First-principles data

the gas-phase ion-pair formation e⁻ + NEt2 → CH3CHNCH2CH3⁺ + H⁻ + e⁻, parent molecule: diethylaminyl radical | r2SCAN-D4//ωB97X-D3(BJ) (remark: not checked against measurements) | Eth (thermochemical, 0 K): 9.01 eV
P63mc 4H-SiC with 0.781% substitution of C by B (3.8×10²⁰ cm⁻³), periodic array of neutral dopants, site beside 4 Si (quasi-cubic), at the undoped r2SCAN lattice, site symmetry 3m, no spin-orbit coupling | r²SCAN (remark: not checked against measurements; another form is close in energy, and other methods may prefer it; its carriers are neither clearly free nor bound) | doping-induced conduction band edge shift (aligned at the host cores): 0.022 eV | unfolded spectral weight of the conduction band minimum: 99 % | proportion of the CBM wavefunction residing on B: 0.3 % | Ec(minority spin) − Ec(majority spin): 0.002 eV
a bilayer of WSSe (S-W-Se from the bottom) on MoSe2 in AbA CbC stacking, sites lettered from the bottom, anions in capitals, strained to a common lattice | HSE06-D3(BJ) on r2SCAN+rVV10 geometries (remark: not checked against measurements; sensitive to the layer spacing, which this method didn't relax) | energy difference ΔE with respect to the AbA BaB stacking order: 20.16 meV per unit cell
gaseous RuCp(allyl)(CO), name: (allyl)(carbonyl)(cyclopentadienyl)ruthenium | B2GP-PLYP-D3(BJ)//ωB97X-D3(BJ) (remark: not checked against measurements; the ion is at best metastable) | adiabatic electron affinity (AEA) for forming the rearranged anion: -0.22 eV | E(neutral) − E(anion) at the rearranged anion geometry: 1.95 eV
gaseous 1-ethylcyclopentadiene (EtCpH), C atom (bonded to 2 H and 2 C; C-C 1.49 to 1.52 Å), isolated molecule | r2SCAN+rVV10 | r(C-H): 1.10 angstrom
Ir (Fm-3m), freestanding 1.16-nm-thick (100)-oriented thin film, 6 atomic layers, 300 K, current along [011] | PBEsol on rescaled r2SCAN geometries (remark: not checked against measurements) | ballistic conductance normalised to width: 25.8 G₀/nm | conductance per unit cross-section in the ballistic limit: 1.74 ×10¹⁵ S/m² | ratio of ballistic conductance per cross-sectional area to that of the bulk: 0.850 | conductivity relative to bulk at the same constant relaxation time: 0.682
hydroxylated m-ZrO₂(-111) with 4.5 bridging OH/nm², MoO2Cl2 adsorbed on a full inhibitor layer of butanal (bound by butanal + H* → C4H9O*; 3.0 per nm²), less one molecule per cell,, 1.33 nm² cell | transition-state theory on HSE06-D3(BJ)//r2SCAN+rVV10 (remark: not checked against measurements; with estimated vibrations) | Ea(molecular desorption, 400 °C) in the Arrhenius rate law: 2.44 eV | 250 °C rate constant for desorption as the intact molecule, as log10(k/s⁻¹): -4.8 | 400 °C rate constant for desorption as the intact molecule, as log10(k/s⁻¹): 0.4 | 550 °C rate constant for desorption as the intact molecule, as log10(k/s⁻¹): 3.7
porous organosilicate glass (SiCOH) with two methyl groups to three Si (modelled as Si27C18O45H54), one H2O molecule, at one cell's bottleneck, centred 2.9 Å from the nearest atom of the undisturbed glass, closest contact H to O 2.08 Å | rev-vdW-DF2 on r2SCAN+rVV10 geometries (remark: the same calculation in r2SCAN+rVV10 missed its lab check on average over such films; the glass is a bond-switching model; a lower path may be missing) | percolation barrier for permeation through the glass, measured from the free gas: -0.23 eV | diffusion barrier (highest point on the lowest-barrier path through the glass, relative to the lowest-energy site): 0.22 eV